DFT results

Crystal & Case & Theory & Remark & Absolute value of C_Q(¹⁷O), averaged over the 7 sites with 1 Ga + 1 Zn coordination [MHz] & Absolute value of C_Q(¹⁷O), averaged over the 3 sites with 1 Ga + 2 Zn coordination [MHz] & Absolute value of C_Q(¹⁷O), averaged over the 5 sites with 2 In + 1 Zn coordination [MHz] & Absolute value of C_Q(¹⁷O), averaged over the 11 sites with 1 In + 1 Ga coordination [MHz] & Size of the quadrupole coupling C_Q of ¹⁷O (mean over the 5 sites where it's bonded to 1 In, 1 Ga and 1 Zn) [MHz] & Absolute value of C_Q(¹⁷O), averaged over the 3 sites with 1 In + 1 Zn coordination [MHz] \\
\hline
amorphous InGaZnO$_{4}$ (a-InGaZnO$_{4}$) & hydroxyl's O at interstitial H (charge -1; with two electrons trapped on metals) & HSE06 on r2SCAN geometries & such values missed their lab check; a learned potential made the glass; some sites may ionize in a larger cell; some sites aren't minima in HSE06; most sites include a lasting rearrangement of the glass; most sites are probably less stable than at charge +1 & 5.62 & 5.63 & 5.31 & 6.24 & 5.51 & 6.47 \\